Calculated properties

| Compound | Symmetry | Theory | Result |
|---|---|---|---|
| Sc2RhPd5 | Pbam | DFT-r2SCAN | mean Bader basin volume (Sc) 9.8 Å³; mean Bader basin volume (Rh) 17.6 Å³; mean Bader basin volume (Pd) 17.4 Å³ |
| TaCrSi4 | C2/m | DFT-r2SCAN | mean Bader basin volume (Ta) 13.4 Å³; mean Bader basin volume (Cr) 10.4 Å³; mean Bader basin volume (Si) 13.7 Å³ |
| monoclinic YAcFe2O6 | Cm, #8 | r2SCAN+U | mean Bader basin volume (Y) 13.0 Å³; mean Bader basin volume (Fe) 7.3 Å³; mean Bader basin volume (Ac) 19.5 Å³; mean Bader basin volume (O) 12.3 Å³ |
| triclinic C16H12F3NO4 | P-1, #2 | r2SCAN+rVV10 | mean Bader basin volume (C) 9.4 Å³; mean Bader basin volume (H) 5.0 Å³; mean Bader basin volume (O) 16.9 Å³; mean Bader basin volume (N) 12.7 Å³; mean Bader basin volume (F) 14.8 Å³ |
| GdPa2O6 | Immm | DFT-r2SCAN | mean Bader basin volume (Gd) 13.8 Å³; mean Bader basin volume (Pa) 15.6 Å³; mean Bader basin volume (O) 12.5 Å³ |
| RbAtBr4 | C2/c | r2SCAN+rVV10 | mean Bader basin volume (Rb) 30.1 Å³; mean Bader basin volume (At) 32.5 Å³; mean Bader basin volume (Br) 38.7 Å³ |
| SiO2 | P6322 | DFT-r2SCAN | mean Bader basin volume (Si) 2.7 Å³; mean Bader basin volume (O) 18.8 Å³ |
| CaLaNi2 | R3m | r2SCAN+rVV10 | mean Bader basin volume (Ca) 20.0 Å³; mean Bader basin volume (La) 39.6 Å³; mean Bader basin volume (Ni) 21.2 Å³ |
| MnCo5Ga6 | Immm | DFT-r2SCAN | mean Bader basin volume (Mn) 11.3 Å³; mean Bader basin volume (Co) 12.2 Å³; mean Bader basin volume (Ga) 12.0 Å³ |
| tetragonal MgZrPt2Bi2 | I-42d, #122 | DFT-r2SCAN | mean Bader basin volume (Mg) 6.6 Å³; mean Bader basin volume (Zr) 15.3 Å³; mean Bader basin volume (Pt) 28.8 Å³; mean Bader basin volume (Bi) 28.7 Å³ |
| monoclinic Ni2Rh2Zn3 | C2/m, #12 | DFT-r2SCAN | mean Bader basin volume (Ni) 11.7 Å³; mean Bader basin volume (Rh) 16.0 Å³; mean Bader basin volume (Zn) 10.9 Å³ |
| triclinic InVO(PO4) | P-1, #2 | r2SCAN+U | mean Bader basin volume (In) 17.0 Å³; mean Bader basin volume (V) 7.9 Å³; mean Bader basin volume (P) 2.7 Å³; mean Bader basin volume (O) 13.1 Å³ |
| monoclinic CrVO4 | P2/c, #13 | r2SCAN+U | mean Bader basin volume (Cr) 7.5 Å³; mean Bader basin volume (V) 6.2 Å³; mean Bader basin volume (O) 11.0 Å³ |
| tetragonal V2Rh9Cu | P4/mmm, #123 | DFT-r2SCAN | mean Bader basin volume (V) 8.9 Å³; mean Bader basin volume (Rh) 14.7 Å³; mean Bader basin volume (Cu) 10.7 Å³ |
| monoclinic Y6PN2S3 | C2/m, #12 | DFT-r2SCAN | mean Bader basin volume (Y) 14.6 Å³; mean Bader basin volume (P) 27.4 Å³; mean Bader basin volume (N) 18.1 Å³; mean Bader basin volume (S) 26.5 Å³ |
| rhombohedral AgAuF2 | R-3m, #166 | DFT-r2SCAN | mean Bader basin volume (Ag) 16.4 Å³; mean Bader basin volume (Au) 20.8 Å³; mean Bader basin volume (F) 12.1 Å³ |
| Ir6Zn5Ga | Immm | DFT-r2SCAN | mean Bader basin volume (Ir) 17.6 Å³; mean Bader basin volume (Zn) 9.5 Å³; mean Bader basin volume (Ga) 9.6 Å³ |
| monoclinic RbTl2In3Cl6 | C2/m, #12 | r2SCAN+rVV10 | mean Bader basin volume (Rb) 27.9 Å³; mean Bader basin volume (Tl) 32.4 Å³; mean Bader basin volume (In) 31.2 Å³; mean Bader basin volume (Cl) 33.7 Å³ |
| rhombohedral Tl3Ce3TiS8 | R-3m, #166 | r2SCAN+rVV10 | mean Bader basin volume (Tl) 30.9 Å³; mean Bader basin volume (Ce) 20.4 Å³; mean Bader basin volume (Ti) 9.5 Å³; mean Bader basin volume (S) 30.2 Å³ |
| orthorhombic La3SbO7 | Cmcm, #63 | DFT-r2SCAN | mean Bader basin volume (La) 18.6 Å³; mean Bader basin volume (Sb) 9.4 Å³; mean Bader basin volume (O) 14.8 Å³ |
| K2Pt(CN)4 | Pccn | DFT-r2SCAN | mean Bader basin volume (K) 21.3 Å³; mean Bader basin volume (Pt) 20.6 Å³; mean Bader basin volume (C) 11.5 Å³; mean Bader basin volume (N) 23.6 Å³ |
| orthorhombic BaGd2CoO5 | Immm, #71 | r2SCAN+U | mean Bader basin volume (Ba) 23.5 Å³; mean Bader basin volume (Gd) 14.4 Å³; mean Bader basin volume (Co) 8.9 Å³; mean Bader basin volume (O) 13.4 Å³ |
| triclinic Sb2S6O21 | P-1, #2 | r2SCAN+rVV10 | mean Bader basin volume (Sb) 16.4 Å³; mean Bader basin volume (S) 3.7 Å³; mean Bader basin volume (O) 15.2 Å³ |
| tetragonal Y2CrGaC | P4/mmm, #123 | DFT-r2SCAN | mean Bader basin volume (Y) 16.0 Å³; mean Bader basin volume (Cr) 17.4 Å³; mean Bader basin volume (Ga) 31.3 Å³; mean Bader basin volume (C) 15.7 Å³ |